First-principles data

compound	space group	system	method	remark	formation energy E_f [eV]
Ga1 Ru1 Sc1	P-62m, no. 189	Ru_Ga^{0} center (next to 3 Ru and 6 Sc), 27-site supercell, all Δμ = 0 relative to the elemental phases	rMS-RPBEl	doubtful: it includes the strain energy of another functional's geometry	1.72
Rb2ReFCl5	I4mm	neutral F vacancy, 36-atom cell, from the pure elements	DFT-HSE06	doubtful: it includes the strain energy of another functional's geometry	4.35
ordered InP0.5As0.5	Pm, no. 6	Va_As^{0} center (site 1 of 3), 24-site supercell, all Δμ = 0 relative to the elemental phases	r²SCAN+rVV10	doubtful: it includes the strain energy of another functional's geometry	2.82
Sr5 Zn6	Cmmm, no. 65	Va_Zn^{0} center (site 1 of 3), 33-atom supercell, Sr-rich conditions	r²SCAN+SOC	doubtful: it includes the strain energy of another functional's geometry	0.31
HfZrCSb	P63mc	neutral Sb interstitial, 32-atom cell, from the pure elements	DFT-PBEsol	doubtful: two programs disagree under PBEsol	7.29
Rh1 Ru1 Sn1 Zn1	F-43m, no. 216	Sn_Rh^{0} center, 32-site supercell, all Δμ = 0 relative to the elemental phases	MACE-MPA-0 (machine-learned potential)	-	2.85
SnGe2Si5	Pmm2	neutral Si vacancy (next to 2 Ge and 2 Si), 32-atom cell, from the pure elements	DFT-r2SCAN	-	3.13
Ag1 Au2	I41/amd, no. 141	Va_Au^{0} center (next to 4 Ag and 8 Au), 24-atom supercell, Ag-rich conditions	DFT-r2SCAN	-	0.50
Cr2 Ni1 S4	Fd-3m, no. 227	Va_S^{0} center, 28-site supercell, all Δμ = 0 relative to the elemental phases	SevenNet-0 (machine-learned potential)	-	2.03
As1 Br2 Cl1 Sr3	P4/mmm, no. 123	Cl_i^{0} center, 28-site supercell, all Δμ = 0 relative to the elemental phases	DFT (LDA)	doubtful: it includes the strain energy of another functional's geometry	-2.33
In2 Mg1 Po4	I-4, no. 82	Va_In^{0} center (site 2 of 2), 35-site supercell, all Δμ = 0 relative to the elemental phases	LAK	doubtful: it includes the strain energy of another functional's geometry	2.39
Fe1 K3 O9 Ta2	P-3m1, no. 164	Fe_Ta^{0} center, 30-site supercell, all Δμ = 0 relative to the elemental phases	r²SCAN+rVV10	-	8.36
Mg2Zn3S4Se	Imm2	neutral Zn vacancy (site 1 of 3), 30-atom cell, from the pure elements	r²SCAN+D4	doubtful: it includes the strain energy of another functional's geometry	4.62
Ga4 Sc1 V2	I4/mmm, no. 139	Sc_V^{0} center, 28-site supercell, all Δμ = 0 relative to the elemental phases	DFT-PBEsol	-	0.22
Ge2 La2 Sn1	P4/mbm, no. 127	La_Sn^{0} center, 30-site supercell, all Δμ = 0 relative to the elemental phases	DFT-PBEsol	-	0.38
Ba1 Pd1 Sb2	P21/m, no. 11	Va_Ba^{0} center, 32-site supercell, all Δμ = 0 relative to the elemental phases	r²SCAN+SOC	doubtful: it includes the strain energy of another functional's geometry	3.93
Cu1 Rh9 Ti2	P4/mmm, no. 123	Va_Ti^{0} center, 48-site supercell, all Δμ = 0 relative to the elemental phases	DFT-HSE06	doubtful: it includes the strain energy of another functional's geometry	5.40
ordered CuIn0.5Al0.5SSe	C2, no. 5	Va_Cu^{0} center (site 1 of 2), 32-site supercell, all Δμ = 0 relative to the elemental phases	DFT-HSE06	doubtful: it includes the strain energy of another functional's geometry	1.52
ordered In0.875Al0.125P	Fmm2, no. 42	Va_In^{0} center (site 2 of 3), 32-site supercell, all Δμ = 0 relative to the elemental phases	PET-OMat-S+D3(BJ) (machine-learned potential)	-	4.26
Cl1 H1 Lu1	-	Va_Cl^{0} center in a sheet, 24-site supercell, all Δμ = 0 relative to the elemental phases	DFT-PBEsol	-	4.16
Pb1 S1 Se2 Sn2	I4/mmm, no. 139	Va_S^{0} center, 30-site supercell, all Δμ = 0 relative to the elemental phases	DFT-r2SCAN	-	2.47
In4 Sb3 Se1	I-42m, no. 121	Va_Se^{0} center, 32-site supercell, all Δμ = 0 relative to the elemental phases	DFT-r2SCAN	-	1.04
C1 Fe3 Mg1	Pm-3m, no. 221	Va_Mg^{0} center, 35-site supercell, all Δμ = 0 relative to the elemental phases	DFT-r2SCAN	doubtful	2.00
Ag1 F8 Ga1 Ni2	Cmmm, no. 65	Va_F^{0} center (3-fold site), 24-site supercell, all Δμ = 0 relative to the elemental phases	DFT-r2SCAN	-	5.35
Al3 Co1 Cu1 Hf3 Rh1	P-6, no. 174	Cu_Hf^{0} center, 27-site supercell, all Δμ = 0 relative to the elemental phases	DFT-HSE06	doubtful: it includes the strain energy of another functional's geometry	2.31
Ba2 Sr7	P-31m, no. 162	Ba_Sr^{0} center (next to 2 Ba and 10 Sr), 27-atom supercell, Sr-rich conditions	SG4	-	-0.07
Al1 Zn7	C2/m, no. 12	H_i^{0} center, 32-atom supercell, Al-rich conditions	MS-PBEl	doubtful: it includes the strain energy of another functional's geometry	1.08
Fe2PtPdNi4	P4/mmm	neutral Pt vacancy, 32-atom cell, from the pure elements	DFT-PBEsol	-	2.47
Ag2 Ni1 Zn5	I4/mmm, no. 139	Va_Ni^{0} center, 32-site supercell, all Δμ = 0 relative to the elemental phases	DFT-r2SCAN	-	0.81
HfTiMoNi	F-43m	neutral Ni-on-Ti antisite, 32-atom cell, from the pure elements	DFT-PBEsol	-	1.48
ordered Ta0.8125Nb0.1875	Amm2, no. 38	Va_Ta^{0} center (site 3 of 7), 32-atom supercell, Ta-rich conditions	MS0	doubtful: it includes the strain energy of another functional's geometry	3.14
Cu3 Ge2 Sr1	P63/mmc, no. 194	Va_Cu^{0} center (7-fold site), 36-site supercell, all Δμ = 0 relative to the elemental phases	DFT-PBEsol	-	0.67